Computed values

Sr$_3$GeTe (space group Pnma); r2SCAN+rVV10; theoretical density: 3.96 g cm⁻³; signed distance to the hull of all other phases (positive above): 143 meV/atom; atomisation energy per atom: 3.55 eV per atom